Computed values

According to LDA, V2AlO4 (Fd-3m) has a calculated band gap of 0.0 eV.
According to rev-vdW-DF2, orthorhombic lead tin hydride (PbSnH8) (Amm2, #38) has a lattice constant a of 4.795 Å, a lattice constant b of 3.929 Å, a lattice constant c of 12.77 Å, a density of 4.611 g/cm³ and a mean distance to the nearest neighbour of 1.165 Å.
At the PBE level, orthorhombic TaVCSn (Pmm2, #25) (on the lattice of GeVCSn) shows a mean distance to the nearest neighbour of 2.134 Å and a mean distance from the Ta site to its 2 nearest neighbours of 2.576 Å.
At the SCAN level, CoAl3 (Pm-3m) (-2.4% uniaxial strain along [111]) (remark: doubtful) shows a mean Fermi velocity of 5.938 10⁵ m/s.
At the PBE+D3 level, tetragonal Ga2Al2B3As7 (I-4m2, #119) (at 5 GPa) (remark: doubtful) shows an electron effective mass of 0.31 m_e.
At the MACE-MPA-0+D3(BJ) (machine-learned potential) level, VAsO5 (P-1) (+3% biaxial strain in the (001) plane, other dimensions held) (remark: doubtful: it relaxed to a cell whose proportions differ from the given one's by over 8%) shows an energy relative to the unstrained cell of 11.21 meV/atom and a mean in-plane stress, positive in tension of 3.620 GPa.
At the PBE level, rhombohedral iron sulfide (Fe2S3) (R-3c, #167) (+0.8% biaxial strain in the (0001) plane) (remark: doubtful) shows a density of states within about 0.2 eV of the Fermi level of 0.376 states/eV per atom.
At the PET-OMat-S (machine-learned potential) level, orthorhombic intermetallic Fe3Ni4Hg (Pmmm, #47) (-0.8% biaxial strain in the (001) plane) shows a volume of 12 Å³/atom.